First-principles data

Task: estimate the DFT (r2SCAN) result for an Ir(i) center in monoclinic HfO2 in P21/c (net spin 2 μB at charge +5 and 1 μB at charge +4) (remark: an unsure charge correction; one charge would lose its carrier to a band; such energies were too low in their lab check).
Answer: vertical emission energy if radiative (electron capture at charge +5) 4.22 eV

Task: estimate the HISS result for a v(O) center in β-Ga2O3 (on the O site with 3 Ga neighbours at a mean 1.87 Å, net spin 1 μB at charge +1 and 0 μB at charge 0, in a metastable form at charge +1) (remark: one charge is never the lowest (negative U); such values missed their lab check).
Answer: vertical emission energy if radiative (electron capture at charge +1) 1.12 eV and vertical photoionization energy (electron release from charge 0) 4.11 eV

Q: What does HISS give for a Ru(Zr) center in monoclinic ZrO2 (net spin 2 μB at charge 0 and 1 μB at charge -1) (remark: the host also self-traps holes; such values missed their lab check)?
A: The vertical emission energy if radiative (hole capture at charge -1) is 2.22 eV and the vertical photoionization energy (hole release from charge 0) is 4.10 eV.

Q: What does DD-r2SCAN give for the v(Si)-C(Si) complex in Si (net spin 1 μB at charge +1 and 0 μB at charge 0) (remark: the spin is unsure; may be a broken-symmetry spin state; such values missed their lab check)?
A: The vertical emission energy if radiative (electron capture at charge +1) is 0.79 eV, the vertical photoionization energy (electron release from charge 0) is 1.11 eV and the vertical photoionization energy (hole release from charge +1) is 0.36 eV.

Q: What does hybrid DFT (HSE06) give for a Ge(N) center in beta-Si3N4 (on the N site with 3 Si neighbours at a mean 1.74 Å, net spin 1 μB at charge 0 and 0 μB at charge -1, in a metastable form at charge 0) (remark: one charge is never the lowest (negative U); it has rearranged away from the named sites; such energies were too low in their lab check)?
A: The vertical emission energy if radiative (electron capture at charge 0) is 1.94 eV, the vertical photoionization energy (electron release from charge -1) is 4.38 eV, the vertical emission energy if radiative (hole capture at charge -1) is 1.38 eV and the vertical photoionization energy (hole release from charge 0) is 3.83 eV.

Q: What does HISS give for a vacancy of Ge next to interstitial H in diamond-cubic Ge in Fd-3m (net spin 1 μB at charge 0 and 0 μB at charge -1) (remark: the spin is unsure; a lower electronic state was found; such values missed their lab check)?
A: The vertical emission energy if radiative (electron capture at charge 0) is 0.43 eV, the vertical photoionization energy (electron release from charge -1) is 0.86 eV, the vertical emission energy if radiative (hole capture at charge -1) is 0.20 eV and the vertical photoionization energy (hole release from charge 0) is 0.63 eV.

Q: What does HISS give for Ir on Si's site in 4H-SiC in P63mc (on the hexagonal site of Si, net spin 2 μB at charge -1 and 3 μB at charge -2) (remark: such values missed their lab check)?
A: The vertical emission energy if radiative (electron capture at charge -1) is 0.27 eV, the vertical photoionization energy (electron release from charge -2) is 0.91 eV, the vertical emission energy if radiative (hole capture at charge -2) is 2.77 eV and the vertical photoionization energy (hole release from charge -1) is 3.41 eV.

Q: What does DD-r2SCAN give for a Ni(C) center in diamond (C) (net spin 2 μB at charge 0 and 3 μB at charge -1) (remark: the spin is unsure; such values missed their lab check)?
A: The vertical emission energy if radiative (electron capture at charge 0) is 2.74 eV, the vertical photoionization energy (electron release from charge -1) is 3.14 eV, the vertical emission energy if radiative (hole capture at charge -1) is 2.45 eV and the vertical photoionization energy (hole release from charge 0) is 2.85 eV.